Calculated properties

SevenNet-0+D3(BJ) (machine-learned potential) predicts that trigonal MgBaLi2P2O8 in P-3m1 (remark: without LO-TO splitting) has a highest Γ-point phonon frequency of 1070 1/cm.
PET-OMAD-S (machine-learned potential) predicts that Ru2NbN2 in R3m (remark: doubtful: the cell's symmetry or starting geometry may have kept it from a lower structure) has a volume per atom of 11 Å^3/atom.
DFT-r2SCAN predicts that rhombohedral GaSc3O6 in R3 (ε_biax = -3% in the (11-20) plane) has a volume per atom of 11 Å^3/atom.
HSE06@PBE predicts that trigonal InY2N3 in P-3m1 ([0001] axis strained uniaxially by +2%) has a calculated bandgap energy of 1.6 eV.
PET-OMAD-S (machine-learned potential) predicts that YSi2 in P6/mmm has a stiffness matrix element C44 of 46.67 GPa and a Poisson's ratio (Voigt–Reuss–Hill average) of 0.392.
PET-MAD-S 1.6 (machine-learned potential) predicts that theta-TaN in P-6m2 has a heat of formation of -1.3 eV per atom. In the lab, TaN (phase not stated) shows a formation enthalpy of -250.8 kJ/mol (298.15 K).
DFT-PBEsol gives SnGeSi2O8 in Cmm2 a reciprocal of the direction-averaged inverse hole effective mass of 1.352 m_e.
RPBE predicts that Co2Al13Cd in Amm2 (+1% biaxial strain in the (001) plane) has an electronic DOS in a window of about ±0.4 eV centered on the Fermi energy of 0.448 states/eV per atom.
DFT-PBE predicts that Hf2CN in R-3m (+1% biaxial strain in the (0001) plane) has an electronic DOS in a window of about ±0.2 eV centered on the Fermi energy of 0.229 states/eV per atom.
DFT-PBEsol predicts that a sheet of Sn2SiTe4Se2 has an electronic DOS in a window of about ±0.2 eV centered on the Fermi energy of 0.336 states/eV per atom.
GW (G₀W₀@PBE) gives orthorhombic SnGeO4 in Cmmm (under +3.6% shear between [001] and [010]) a calculated lowest direct band-gap energy E_dir of 2.635 eV.
GLLB-SC predicts that WMoS4 in P-6m2 has a reciprocal of the direction-averaged inverse hole effective mass of 0.760 m_e.